Relaxed structures from a DFT study of these cases:
- N on O's site with added H near the interface of amorphous Al2O3 on ZnO(11-20)
- N on O's site near the interface of amorphous Al2O3 on ZnO(11-20)

They can include metastable forms and reference structures, such as a clean host or a free molecule. Learned potentials proposed many of the starting structures, and made any amorphous part.

A periodic cell (Al50HNO138Zn64), relaxed in r2SCAN:
254
Lattice="11.2082 0 0 0 10.4233 0 0 0 24.4161" pbc="T T T"
Zn 7.512 2.736 0.254
O 3.929 7.19 0.516
O 9.692 1.762 0.594
Zn 3.817 5.192 0.624
O 7.566 10.088 0.573
Zn 9.558 10.231 0.599
O 7.542 4.657 0.671
O 3.78 2.108 0.849
Zn 1.865 2.65 0.805
O 1.861 4.644 0.76
O 9.466 7.309 0.847
Zn 1.979 7.937 0.779
Zn 7.631 7.967 0.816
O 1.987 9.841 0.795
Zn 3.731 0.101 0.939
Zn 9.3 5.28 0.958
O 6.729 2.114 2.164
Zn 6.636 5.234 2.241
Zn 6.732 0.157 2.284
Zn 10.351 2.541 2.266
O 4.73 4.671 2.281
O 6.679 7.228 2.344
Zn 4.824 7.831 2.257
O 4.88 9.821 2.322
O 10.386 9.792 2.343
O 1.043 1.984 2.393
Zn 4.886 2.707 2.398
O 10.409 4.539 2.369
O 1.124 7.201 2.437
Zn 10.479 7.838 2.441
Zn 1.033 10.419 2.356
Zn 1.035 5.25 2.479
Zn 7.624 2.638 3.836
O 3.911 1.978 3.937
O 9.48 1.972 3.93
O 7.59 4.609 3.89
O 3.911 7.217 3.898
O 7.622 9.8 3.853
Zn 3.905 10.418 3.949
Zn 2.033 2.581 3.99
O 2.028 4.561 4.003
Zn 3.876 5.242 3.956
Zn 9.464 5.178 4.004
O 9.492 7.158 3.999
Zn 2.049 7.849 4.035
Zn 7.627 7.817 3.958
O 2.031 9.818 3.977
Zn 9.485 10.417 3.971
O 6.718 1.957 5.472
O 4.827 4.566 5.544
Zn 6.701 5.187 5.534
Zn 4.848 7.79 5.547
O 4.849 9.764 5.532
Zn 6.713 10.401 5.496
O 1.104 1.948 5.604
Zn 4.856 2.587 5.558
Zn 10.438 2.557 5.551
O 10.442 4.536 5.581
Zn 1.094 5.175 5.63
O 1.109 7.154 5.623
O 6.707 7.16 5.568
Zn 10.443 7.779 5.606
O 10.44 9.757 5.566
Zn 1.091 10.393 5.605
Zn 7.674 2.518 7.102
O 7.664 4.496 7.104
O 7.662 9.721 7.059
O 3.925 1.925 7.157
O 9.541 1.888 7.179
Zn 2.061 2.551 7.217
O 2.05 4.528 7.222
Zn 9.523 5.134 7.225
Zn 3.913 5.16 7.184
O 3.924 7.135 7.167
O 9.522 7.113 7.214
Zn 2.057 7.76 7.242
Zn 7.651 7.753 7.196
O 2.056 9.736 7.19
Zn 9.523 10.325 7.236
Zn 3.921 10.369 7.15
O 6.749 1.888 8.725
Zn 6.723 5.076 8.721
O 4.849 9.719 8.745
Zn 6.781 10.294 8.747
Zn 4.891 2.507 8.768
Zn 10.503 2.477 8.785
O 4.841 4.488 8.793
O 10.482 4.454 8.807
O 6.725 7.033 8.795
Zn 4.893 7.748 8.777
Zn 10.484 7.724 8.817
O 10.521 9.694 8.816
Zn 1.145 10.35 8.823
O 1.181 1.907 8.864
Zn 1.126 5.104 8.864
O 1.151 7.086 8.869
N 7.764 9.611 10.249
Zn 7.762 2.438 10.304
O 7.693 4.418 10.285
Zn 3.881 10.323 10.339
O 9.638 1.823 10.437
O 3.985 1.885 10.396
Zn 3.92 5.111 10.4
O 9.599 6.966 10.405
O 3.97 7.091 10.408
Zn 7.742 7.708 10.357
O 2.025 9.679 10.443
Zn 2.117 2.505 10.495
O 2.051 4.499 10.495
Zn 9.571 4.991 10.473
Zn 2.099 7.713 10.459
Zn 9.555 10.227 10.502
Zn 6.756 10.304 11.652
Zn 6.819 5.013 11.934
O 4.919 9.699 11.917
O 6.779 1.854 12.011
Zn 10.661 2.326 12.013
Zn 10.48 7.578 12.027
Zn 4.911 7.692 12.026
Zn 4.869 2.476 12.053
O 10.555 4.304 12.085
O 4.904 4.484 12.059
O 1.334 1.74 12.175
Zn 1.177 5.067 12.221
O 1.233 7.137 12.241
Zn 1.171 10.191 12.187
O 6.725 6.964 12.261
O 10.451 9.546 12.273
O 8.034 4.118 13.119
O 9.274 6.483 13.218
O 7.882 9.207 13.287
O 2.696 9.401 13.255
O 9.285 1.501 13.43
O 3.777 1.583 13.423
Al 7.749 2.438 13.4
O 2.488 4.15 13.397
O 3.765 6.766 13.403
Al 4.212 10.296 13.491
Al 9.691 4.782 13.644
Al 4.029 5.009 13.559
Al 7.837 7.399 13.587
Al 2.298 7.743 13.591
H 6.993 9.461 13.744
Al 2.201 2.372 13.782
Al 9.56 9.939 13.94
O 0.577 2.853 14.375
O 0.211 5.525 14.361
O 5.691 9.978 14.403
O 11.075 0.247 14.637
O 6.766 2.057 14.813
Al 10.385 1.942 14.861
O 4.915 4.259 14.871
O 9.856 8.337 14.859
O 9.523 3.692 15.095
Al 11.088 7.067 15.124
O 1.315 8.113 15.077
Al 1.27 4.339 15.319
O 7.468 7.276 15.332
O 8.517 0.007 15.523
Al 6.778 0.389 15.468
O 2.413 0.371 15.745
O 2.706 5.556 15.749
Al 0.978 9.848 15.729
O 2.519 2.988 15.784
Al 6.152 3.264 15.96
Al 3.769 4.174 16.266
O 6.873 4.872 16.277
O 4.938 7.754 16.339
Al 8.913 7.753 16.299
Al 6.234 6.516 16.46
O 10.13 1.813 16.63
O 10.272 6.64 16.636
Al 9.963 3.569 16.807
Al 3.147 1.524 16.876
O 4.651 2.712 16.946
O 0.358 4.359 16.904
Al 3.404 6.765 16.996
O 6.291 0.132 17.11
Al 9.434 0.179 17.103
O 11.077 9.731 17.228
O 7.28 2.76 17.359
O 4.569 5.417 17.461
O 8.661 8.813 17.662
Al 4.995 9.139 17.66
O 1.701 6.859 17.751
O 3.906 0.08 17.874
Al 7.43 4.59 17.934
Al 0.161 5.929 17.992
O 7.19 6.609 18.006
O 9.193 4.452 18.165
Al 7.017 1.299 18.271
O 2.136 1.64 18.445
O 3.868 7.895 18.441
O 8.661 0.743 18.641
O 2.775 4.204 18.858
Al 7.567 8.113 18.885
Al 11.098 9.049 18.884
Al 4.503 4.529 19.038
Al 1.31 3.096 19.103
O 10.653 7.33 19.133
Al 2.808 0.183 19.222
O 6.258 4.195 19.243
Al 2.345 7.686 19.175
O 6.122 9.127 19.159
O 1.621 9.278 19.332
O 10.856 2.416 19.384
O 0.379 4.784 19.425
Al 9.957 3.975 19.768
O 6.268 1.508 19.945
Al 9.674 1.286 20.1
O 10.375 9.971 20.211
O 8.625 2.799 20.314
Al 6.957 3.165 20.547
O 2.168 6.671 20.511
O 8.136 7.753 20.505
Al 5.708 10.285 20.463
Al 2.318 4.84 20.682
Al 9.779 6.979 20.663
O 3.904 10.337 20.672
O 4.184 4.763 20.784
O 1.773 3.073 20.871
O 9.454 5.25 20.927
O 6.861 4.416 21.823
O 11.022 7.643 21.78
O 6.638 9.678 21.84
O 1.371 0.204 22.035
O 10.131 1.206 21.982
Al 10.871 9.962 21.973
Al 5.267 5.114 22.116
O 5.44 6.875 22.145
Al 7.09 7.811 22.125
Al 1.641 2.011 22.212
Al 1.59 7.114 22.168
O 1.824 5.291 22.38
Al 3.123 10.144 22.355
Al 8.631 4.966 22.538
O 2.914 8.304 22.547
O 3.288 1.61 22.731
O 8.469 6.821 22.793
O 8.762 3.31 23.11
Al 10.11 2.298 23.381
Al 4.564 7.952 23.414
O 10.168 9.245 23.45
O 0.664 2.823 23.497
O 4.609 4.2 23.507
O 6.115 1.603 23.617
O 10.284 5.334 23.605
Al 10.22 7.382 23.565
O 4.508 9.839 23.574
Al 6.354 10.192 23.605
Al 4.547 2.424 23.676
Al 0.828 5.078 23.779
O 6.377 8.275 23.813
O 0.863 6.999 23.929

A periodic cell (Al50HNO138Zn64), relaxed in r2SCAN:
254
Lattice="11.2082 0 0 0 10.4233 0 0 0 24.4161" pbc="T T T"
Zn 7.503 2.723 0.24
O 3.925 7.175 0.504
O 9.697 1.744 0.592
Zn 3.815 5.178 0.608
O 7.561 10.072 0.563
Zn 9.554 10.215 0.587
O 7.537 4.637 0.678
O 3.776 2.096 0.84
Zn 1.86 2.633 0.793
O 1.86 4.629 0.754
O 9.469 7.29 0.844
Zn 1.976 7.927 0.763
Zn 7.637 7.945 0.786
O 1.981 9.829 0.798
Zn 3.726 0.089 0.918
Zn 9.297 5.26 0.944
O 6.72 2.111 2.162
Zn 6.625 5.23 2.233
Zn 4.814 7.831 2.232
Zn 6.723 0.154 2.265
Zn 10.345 2.54 2.256
O 4.72 4.669 2.276
O 6.667 7.224 2.313
O 4.871 9.821 2.315
O 10.374 9.788 2.342
Zn 1.021 10.419 2.347
O 1.037 1.983 2.389
Zn 4.877 2.705 2.384
O 10.403 4.537 2.371
O 1.117 7.198 2.427
Zn 10.476 7.835 2.431
Zn 1.03 5.247 2.463
Zn 7.615 2.65 3.825
Zn 3.893 0.005 3.932
O 3.902 1.989 3.932
O 9.47 1.984 3.926
O 7.582 4.62 3.891
Zn 3.864 5.256 3.941
O 3.899 7.231 3.878
Zn 7.616 7.838 3.902
O 7.604 9.82 3.857
Zn 9.472 0.007 3.959
Zn 2.024 2.592 3.98
O 2.018 4.571 3.999
Zn 9.454 5.192 3.994
O 9.476 7.174 3.997
Zn 2.038 7.86 4.017
O 2.019 9.829 3.974
Zn 6.694 0.028 5.49
O 6.71 2.005 5.481
Zn 4.84 2.617 5.546
Zn 10.425 2.583 5.542
O 4.812 4.595 5.538
Zn 6.686 5.201 5.524
O 6.678 7.179 5.505
Zn 4.822 7.823 5.522
O 4.836 9.796 5.53
O 1.091 1.972 5.598
O 10.425 4.563 5.583
Zn 1.083 5.189 5.62
O 1.091 7.168 5.605
Zn 10.441 7.803 5.591
O 10.421 9.779 5.564
Zn 1.075 10.418 5.592
Zn 7.708 7.841 7.004
Zn 3.894 0 7.136
Zn 7.658 2.567 7.115
O 7.639 4.562 7.13
O 3.871 7.157 7.124
O 7.647 9.79 7.066
O 9.525 1.938 7.176
O 3.914 1.977 7.156
Zn 2.038 2.577 7.216
O 2.031 4.554 7.222
Zn 3.893 5.179 7.176
Zn 9.519 5.158 7.23
O 9.519 7.144 7.218
Zn 2.002 7.792 7.229
O 2.036 9.766 7.18
Zn 9.518 10.379 7.229
O 6.628 7.179 8.611
O 6.747 1.917 8.74
Zn 4.702 7.825 8.748
O 4.826 9.771 8.727
Zn 10.483 2.501 8.797
Zn 4.891 2.562 8.762
O 10.464 4.483 8.82
O 4.861 4.561 8.787
Zn 6.735 5.134 8.76
Zn 10.456 7.757 8.845
O 10.495 9.725 8.81
Zn 6.755 10.33 8.784
Zn 1.131 10.37 8.827
O 1.16 1.93 8.859
Zn 1.113 5.136 8.868
O 1.134 7.12 8.874
H 7.019 7.847 9.225
Zn 7.726 2.478 10.341
O 7.676 4.486 10.315
N 7.678 9.535 10.269
O 9.593 1.822 10.424
O 3.993 1.933 10.381
Zn 3.927 5.128 10.422
O 3.983 7.114 10.42
O 2.062 9.696 10.404
Zn 3.917 10.369 10.367
Zn 2.12 2.528 10.482
O 2.057 4.524 10.48
Zn 9.574 5.001 10.504
O 9.664 6.979 10.473
Zn 2.095 7.733 10.475
Zn 9.498 10.226 10.486
Zn 8.003 7.825 11.008
O 4.918 9.721 11.933
Zn 6.835 10.194 11.911
O 6.796 1.817 12.013
Zn 10.639 2.315 12.003
Zn 6.82 5.033 12.015
O 1.32 1.765 12.14
Zn 4.896 2.464 12.057
O 10.551 4.3 12.094
O 4.915 4.489 12.06
Zn 10.55 7.57 12.14
Zn 4.913 7.738 12.067
Zn 1.194 10.211 12.144
Zn 1.177 5.052 12.222
O 10.528 9.555 12.205
O 1.269 7.111 12.251
O 6.734 6.988 12.363
O 8.038 4.08 13.123
O 9.23 6.472 13.219
O 8.067 9.186 13.178
O 2.663 9.393 13.221
O 9.311 1.493 13.415
O 3.749 1.589 13.377
Al 7.761 2.398 13.408
O 2.494 4.149 13.38
O 3.787 6.761 13.406
Al 4.16 10.3 13.513
Al 4.035 5.002 13.57
Al 2.323 7.735 13.6
Al 2.194 2.379 13.748
Al 9.678 4.78 13.657
Al 7.869 7.511 13.698
Al 9.587 9.903 13.895
O 0.586 2.843 14.371
O 0.217 5.513 14.369
O 5.508 9.94 14.503
O 11.094 0.225 14.611
Al 10.401 1.918 14.847
O 6.793 1.971 14.81
O 4.936 4.211 14.849
O 9.922 8.292 14.854
O 9.532 3.679 15.098
O 1.367 8.092 15.1
Al 11.152 7.039 15.172
Al 1.283 4.315 15.325
Al 6.782 0.239 15.383
O 7.517 7.294 15.417
O 8.547 10.351 15.514
O 2.425 0.354 15.726
O 2.734 5.532 15.724
Al 0.993 9.836 15.715
O 2.533 2.973 15.777
Al 6.178 3.201 15.946
Al 3.797 4.143 16.252
O 6.877 4.836 16.271
O 4.965 7.697 16.337
Al 8.985 7.769 16.323
Al 6.271 6.488 16.484
O 10.142 1.788 16.613
O 10.311 6.622 16.664
Al 9.971 3.542 16.806
Al 3.171 1.498 16.854
O 4.67 2.677 16.931
O 0.371 4.329 16.911
Al 3.43 6.737 16.986
O 6.342 0.061 17.076
Al 9.444 0.164 17.087
O 11.085 9.706 17.21
O 7.297 2.727 17.353
O 4.568 5.375 17.465
Al 5.023 9.122 17.616
O 1.724 6.809 17.744
O 8.71 8.774 17.716
O 3.939 0.067 17.857
Al 7.432 4.548 17.933
Al 0.185 5.894 18.007
O 7.186 6.552 18.048
Al 7.025 1.249 18.234
O 9.201 4.42 18.167
O 2.146 1.604 18.425
O 3.868 7.895 18.413
O 8.676 0.725 18.626
O 2.774 4.163 18.856
Al 7.571 8.07 18.893
Al 11.092 9.025 18.87
Al 4.502 4.486 19.034
Al 1.319 3.052 19.093
O 10.684 7.3 19.141
O 6.13 9.089 19.147
Al 2.824 0.147 19.192
O 6.255 4.146 19.238
Al 2.354 7.664 19.157
O 1.622 9.254 19.31
O 10.861 2.387 19.371
O 0.393 4.753 19.44
Al 9.965 3.946 19.767
O 6.281 1.466 19.919
Al 9.678 1.258 20.088
O 10.38 9.945 20.207
O 8.636 2.771 20.321
Al 5.713 10.251 20.44
Al 6.96 3.121 20.532
O 2.177 6.652 20.498
O 8.148 7.726 20.515
Al 2.305 4.813 20.661
Al 9.792 6.953 20.654
O 3.907 10.309 20.656
O 4.178 4.736 20.777
O 1.773 3.038 20.864
O 9.459 5.226 20.924
O 6.861 4.379 21.811
O 11.022 7.618 21.78
O 6.636 9.654 21.828
O 1.373 0.173 22.036
O 10.137 1.183 21.98
Al 10.873 9.937 21.968
Al 5.269 5.087 22.099
O 5.444 6.847 22.138
Al 7.092 7.785 22.117
Al 1.639 1.98 22.205
Al 1.594 7.09 22.153
Al 3.127 10.12 22.335
O 1.817 5.267 22.363
Al 8.625 4.942 22.524
O 2.917 8.28 22.536
O 3.29 1.585 22.722
O 8.459 6.79 22.804
O 8.764 3.292 23.116
Al 10.112 2.276 23.376
Al 4.564 7.93 23.398
O 10.164 9.221 23.446
O 0.668 2.798 23.493
O 4.611 4.181 23.5
O 6.112 1.584 23.612
O 10.287 5.314 23.602
Al 10.222 7.357 23.558
O 4.505 9.819 23.564
Al 6.351 10.173 23.59
Al 4.544 2.406 23.663
Al 0.83 5.061 23.769
O 6.373 8.258 23.801
O 0.868 6.978 23.921

A periodic cell (Al50HNO138Zn64), relaxed in r2SCAN:
254
Lattice="11.2082 0 0 0 10.4233 0 0 0 24.4161" pbc="T T T"
Zn 7.502 2.728 0.244
O 3.932 7.18 0.509
O 9.693 1.748 0.589
Zn 3.819 5.182 0.612
O 7.559 10.075 0.568
Zn 9.55 10.22 0.569
O 7.533 4.638 0.69
O 3.779 2.099 0.844
Zn 1.863 2.638 0.796
O 1.863 4.633 0.754
O 9.463 7.292 0.834
Zn 1.981 7.928 0.763
Zn 7.63 7.948 0.802
O 1.988 9.83 0.793
Zn 3.732 0.092 0.921
Zn 9.294 5.263 0.934
O 6.719 2.106 2.167
Zn 6.626 5.234 2.245
Zn 4.817 7.827 2.246
Zn 6.719 0.15 2.272
Zn 10.345 2.543 2.251
O 4.721 4.67 2.28
O 6.674 7.228 2.341
O 4.87 9.817 2.321
O 10.383 9.781 2.309
Zn 1.027 10.417 2.341
O 1.036 1.982 2.39
Zn 4.878 2.706 2.391
O 10.403 4.537 2.361
O 1.122 7.197 2.429
Zn 10.477 7.828 2.417
Zn 1.031 5.247 2.463
Zn 7.606 2.644 3.834
Zn 3.893 0.002 3.936
Zn 9.463 0.004 3.899
O 3.902 1.986 3.937
O 9.467 1.98 3.92
O 7.577 4.614 3.902
Zn 3.866 5.246 3.95
O 3.906 7.221 3.896
O 7.599 9.81 3.864
Zn 2.025 2.588 3.981
O 2.018 4.567 3.999
Zn 9.45 5.184 3.982
O 9.479 7.163 3.977
Zn 7.615 7.826 3.953
Zn 2.044 7.851 4.021
O 2.024 9.82 3.968
O 6.701 1.971 5.478
Zn 10.437 2.585 5.524
O 4.811 4.581 5.547
Zn 6.682 5.207 5.534
Zn 4.833 7.804 5.544
O 4.807 9.779 5.542
O 10.444 9.757 5.483
Zn 6.664 10.415 5.496
O 1.092 1.958 5.6
Zn 4.834 2.602 5.561
O 10.435 4.555 5.565
Zn 1.09 5.189 5.622
O 1.107 7.169 5.622
O 6.695 7.182 5.57
Zn 10.438 7.776 5.574
Zn 1.095 10.406 5.586
Zn 9.436 10.41 7.003
Zn 7.641 2.559 7.106
O 7.635 4.531 7.117
O 7.616 9.751 7.074
O 3.906 1.94 7.163
O 9.526 1.935 7.166
Zn 2.04 2.562 7.218
O 2.04 4.539 7.217
Zn 9.502 5.124 7.205
Zn 3.903 5.184 7.188
O 9.498 7.108 7.171
O 3.923 7.162 7.177
Zn 2.058 7.78 7.236
Zn 7.633 7.779 7.198
O 2.008 9.761 7.212
Zn 3.9 10.383 7.177
O 10.417 9.631 8.622
O 6.748 1.933 8.735
Zn 6.72 5.136 8.749
Zn 4.887 2.547 8.763
Zn 10.46 2.504 8.805
O 4.842 4.529 8.791
O 10.464 4.488 8.808
O 6.743 7.1 8.83
Zn 10.48 7.582 8.778
Zn 4.892 7.775 8.794
O 4.876 9.748 8.75
Zn 6.797 10.35 8.817
Zn 1.109 10.384 8.842
O 1.136 1.921 8.863
Zn 1.127 5.107 8.865
O 1.158 7.102 8.864
H 9.63 9.751 9.211
Zn 7.722 2.483 10.34
O 7.68 4.464 10.304
N 7.861 9.709 10.285
O 3.986 1.914 10.381
Zn 3.929 5.135 10.416
O 9.611 7.008 10.414
O 3.964 7.118 10.412
Zn 7.761 7.784 10.4
O 2.024 9.703 10.403
Zn 3.908 10.352 10.351
O 9.64 1.901 10.496
Zn 2.126 2.53 10.485
O 2.054 4.521 10.487
Zn 9.552 5.028 10.491
Zn 2.096 7.734 10.473
Zn 9.385 0.043 11.12
O 4.929 9.727 11.917
Zn 6.832 10.164 11.919
O 6.802 1.833 12.014
Zn 4.906 2.475 12.046
Zn 6.835 5.088 11.978
Zn 4.897 7.731 12.049
Zn 10.714 2.444 12.067
O 10.55 4.392 12.097
O 4.925 4.503 12.051
Zn 10.471 7.585 12.076
O 1.347 1.779 12.155
Zn 1.188 5.106 12.226
O 6.735 7.053 12.238
O 1.238 7.152 12.24
Zn 1.228 10.237 12.177
O 10.577 9.557 12.336
O 8.03 4.129 13.126
O 9.229 6.529 13.226
O 8.071 9.275 13.234
O 2.684 9.402 13.216
O 9.323 1.542 13.403
O 3.763 1.605 13.378
Al 7.761 2.44 13.4
O 2.494 4.174 13.376
O 3.77 6.771 13.397
Al 4.176 10.316 13.504
Al 4.041 5.015 13.553
Al 7.834 7.561 13.582
Al 2.307 7.75 13.594
Al 9.663 4.84 13.665
Al 2.216 2.404 13.779
Al 9.591 9.897 14.016
O 0.578 2.875 14.349
O 0.219 5.551 14.376
O 5.519 9.953 14.493
O 11.094 0.268 14.663
O 6.794 1.996 14.8
O 4.93 4.232 14.845
Al 10.395 1.954 14.858
O 9.935 8.326 14.925
O 9.532 3.717 15.098
O 1.372 8.12 15.105
Al 11.155 7.068 15.196
Al 1.279 4.347 15.316
O 7.503 7.311 15.335
Al 6.791 0.262 15.37
O 8.558 10.418 15.539
O 2.44 0.37 15.721
O 2.53 2.984 15.749
O 2.725 5.548 15.73
Al 1.002 9.86 15.739
Al 6.171 3.217 15.937
Al 3.79 4.161 16.244
O 6.875 4.852 16.255
O 4.96 7.711 16.326
Al 8.946 7.734 16.324
Al 6.282 6.515 16.427
O 10.146 1.827 16.628
O 10.296 6.61 16.672
Al 9.977 3.578 16.805
Al 3.178 1.51 16.855
O 4.66 2.694 16.923
O 0.383 4.345 16.912
Al 3.433 6.751 16.985
O 6.337 0.076 17.063
Al 9.463 0.186 17.104
O 11.109 9.743 17.239
O 7.283 2.745 17.35
O 4.561 5.385 17.462
Al 5.027 9.136 17.608
O 1.723 6.832 17.746
O 8.715 8.796 17.691
O 3.941 0.079 17.86
Al 7.43 4.566 17.915
Al 0.189 5.908 18.011
O 7.22 6.596 17.984
Al 7.024 1.26 18.224
O 9.195 4.433 18.168
O 2.148 1.618 18.423
O 3.878 7.907 18.412
O 8.673 0.738 18.633
O 2.774 4.174 18.86
Al 7.582 8.099 18.876
Al 11.106 9.038 18.883
Al 4.503 4.502 19.03
Al 1.318 3.064 19.095
O 10.685 7.315 19.142
O 6.136 9.11 19.14
Al 2.829 0.163 19.197
O 6.262 4.182 19.231
Al 2.366 7.675 19.162
O 1.634 9.264 19.329
O 10.863 2.396 19.381
O 0.39 4.762 19.439
Al 9.963 3.954 19.765
O 6.277 1.486 19.911
Al 9.676 1.27 20.094
O 10.38 9.956 20.212
O 8.635 2.782 20.324
Al 5.717 10.267 20.438
Al 6.959 3.14 20.519
O 2.186 6.657 20.499
O 8.143 7.733 20.5
Al 2.313 4.819 20.665
Al 9.789 6.962 20.651
O 3.912 10.322 20.66
O 4.184 4.739 20.777
O 1.777 3.045 20.867
O 9.458 5.235 20.918
O 6.862 4.388 21.808
O 11.025 7.616 21.779
O 6.638 9.663 21.827
O 1.374 0.184 22.04
O 10.135 1.194 21.984
Al 10.875 9.952 21.969
Al 5.271 5.093 22.101
O 5.444 6.854 22.137
Al 7.093 7.793 22.111
Al 1.642 1.99 22.208
Al 1.597 7.096 22.153
Al 3.129 10.127 22.338
O 1.824 5.274 22.366
Al 8.625 4.949 22.514
O 2.919 8.287 22.538
O 3.291 1.593 22.727
O 8.462 6.796 22.79
O 8.762 3.305 23.121
Al 10.112 2.289 23.377
Al 4.568 7.935 23.401
O 10.163 9.223 23.436
O 0.668 2.809 23.495
O 4.615 4.187 23.502
O 6.115 1.588 23.616
O 10.289 5.321 23.596
Al 10.223 7.36 23.551
O 4.51 9.824 23.566
Al 6.354 10.177 23.59
Al 4.547 2.412 23.668
Al 0.833 5.065 23.768
O 6.379 8.261 23.801
O 0.87 6.983 23.922
